Computed values

r²SCAN+rVV10 predicts that a surface Ti atom (bonded to 8 Si, and to O and C of the adsorbate; 0.1 Å above the adsorbate-free surface's top heavy atom) beside reacted Co(CO)3(NO) (split into C3CoO3 (on Si and Ti), N (on Si and Ti) and O (on Si and Ti)) on clean C54-TiSi<sub>2</sub>(001) (adsorbate coverage of 0.64 per nm²) (remark: the thin slab distorts; the surface is metastable, as it has a lower form; other products may be lower) has a d<sub>min</sub>(Ti–Si) of 2.55 Å, a max. Ti-Si bond distance of 2.85 Å, a Ti(surface)-O(adsorbate) bond distance of 2.11 Å and a Ti(surface)-C(adsorbate) bond distance of 2.26 Å.